Simulation summary

HSE06-D3(BJ)//r2SCAN+rVV10 run on amorphous HfO2 with 6.7 OH per nm², reaction O-[C3H9Si]* + Hf(NO3)4 → O-Hf(NO3)3* + [C3H9Si]NO3 at a full inhibitor layer of (dimethylamino)trimethylsilane (bound by SiMe3(NMe2) + H* → SiC3H9* + C2H7N; 2.5 per nm²), 1.19 nm² cell (remark: not checked against measurements; one patch of a glass that a learned potential made) finished: transition-state energy (relative to the separated reactants) = 1.52 eV, activation barrier (from the adsorbed state) = 2.21 eV, reaction energy (from the separated reactants to the adsorbed products) = 0.07 eV, reaction energy (from the separated reactants to the separated products) = -0.68 eV
r2SCAN+rVV10 run on methylated amorphous SiO2 (a model of SiOCH), with 2.8 Si-CH3 and 1.4 OH per nm², carrying the product of O-H* + Ru(EtCp)(NC4H4) → O-Ru(EtCp)* + pyrrole, reaction Ru(EtCp)* + H2 → RuH* + EtCpH, 1.45 nm² of surface per supercell (remark: not checked against measurements; from a constrained structure, not a true saddle; one patch of a glass that a learned potential made; the adsorbed and transition states count from slightly different forms of the surface; the reference surface relaxed to a lower form; the slab may have a lower form) finished: activation barrier (from the adsorbed state) = 1.09 eV